[PBEsol] individual iridium atom adsorbed on the (111) surface of rhodium under an equibiaxial compressive strain of 1.5% (remark: functionals disagree on its spin): shortest adatom–Rh bond length at the saddle point of the hop with the lowest activation energy = 2.37 angstrom, height above the topmost atom of the clean surface at the saddle point of the lowest-barrier hop = 1.90 angstrom, Bader charge at the transition state for the most favourable hop = -0.12 e, adatom spin moment magnitude (Hirshfeld) at the lowest-barrier hopping saddle point = 0.00 Bohr magnetons
[r2SCAN+rVV10] single Ru adatom atop a coherently strained Rh monolayer on Ru(0001) (remark: the added element's arrangement is assumed): shortest distance to an Rh atom at the most stable adsorption site = 2.46 angstrom, zad − z_top(clean) at the lowest-energy site = 1.88 angstrom, Bader charge at the lowest-energy site = 0.24 e, absolute Hirshfeld spin moment of the adatom at its most stable site = 2.50 Bohr magnetons, hcp-hollow energy minus fcc-hollow energy = -0.123 eV